ZrWC [P3m1, no. 156] was studied in r2SCAN meta-GGA, where its Debye temperature Θ_D from the average sound velocity equals 422.9 K. defect chalcopyrite zinc thiogallate was studied in GGA-PBEsol, where its calculated VBM–CBM gap equals 2.36 eV. CuAuSn [I4/mmm, no. 139] was studied in PET-OMAD-S (machine-learned potential), where its c44 equals 30.17 GPa, its VRH Poisson's ratio equals 0.367, its polycrystalline P-wave velocity equals 3.461 km s⁻¹, its polycrystalline shear wave velocity equals 1.588 km s⁻¹ and its Debye temperature Θ_D from the average sound velocity equals 204.5 K. Within PET-MAD-S 1.6 (machine-learned potential), rock-salt barium telluride [Fm-3m, no. 225] (-0.75% uniaxial strain along [001]) is found to have an average lattice thermal conductivity at 300 K of 8.126 W/m-K, a κ_lat ⊥ c at 300 K of 7.816 W/m-K, a c-axis component of the lattice thermal conductivity tensor at 300 K of 8.745 W/m-K and an average κ_L at 300 K (isotopically pure) of 8.345 W/m-K. Within GGA-PBEsol, tetragonal perovskite lead titanate (at 12 GPa) (remark: doubtful) is found to have a calculated minimum vertical band gap of 1.553 eV. ZnSiN2 [P3m1] (at 1.5 GPa) was studied in GGA-PBEsol (remark: without LO-TO splitting), where its top zone-centre optical mode equals 1007 1/cm. Within SevenNet-0 (machine-learned potential), KMgBi [P4/nmm, no. 129] is found to have a heat of formation of -0.48 eV atom⁻¹. Within r2SCAN meta-GGA, alpha-magnesium (+1.5% biaxial strain in the (0001) plane, other dimensions held) (remark: without LO-TO splitting) is found to have a top zone-centre optical mode of 258 1/cm. When unstrained Mg (hcp, P63/mmc) is measured, the highest zone-centre phonon is 7.23 THz (290 K, Γ3+ mode, from force-constant fit to measured phonon data). AlBNAs [R3m] (+2.4% biaxial strain in the (10-10) plane, other dimensions held) was studied in PBEsol+D3 (remark: doubtful: the gap is so narrow that the bands may be crossed or inverted), where its calculated VBM–CBM gap equals 0.02 eV. Within GGA-PBE, rock-salt calcium oxide (+1.5% uniaxial strain along [001]) is found to have a calculated minimum vertical band gap of 3.980 eV. Experimentally, unstrained CaO (NaCl type, Fm-3m) has a smallest direct gap of 6.88 eV (single crystal, 2 K, direct gap at X point). Within GW (G0W0 from PBE), B2PSb [R3m, no. 160] is found to have a calculated minimum vertical band gap of 2.188 eV. Within r2SCAN meta-GGA, Pb2Si [Fm-3m] is found to have a DOS within ~0.2 eV of E_F of 0.436 states/eV per atom and an average electron speed at the Fermi level of 8.204 10⁵ m/s. yttrium hexaboride [Pm-3m, no. 221] (+3% biaxial strain in the (001) plane) was studied in LAK, where its DOS within ~0.2 eV of E_F equals 0.125 states/eV per atom. Within r2SCAN meta-GGA, calcium molybdate [I41/amd, no. 141] (on the lattice of CaCrO4) (remark: doubtful) is found to have a hole effective mass (harmonic mean over directions) of 2.561 m0. Zr2TaC3 [P-3m1, no. 164] was studied in r2SCAN meta-GGA, where its calculated VBM–CBM gap equals 0.00 eV. MgZn2Se3 [I-4m2, no. 119] was studied in HSE06@PBE, where its calculated minimum vertical band gap equals 2.677 eV.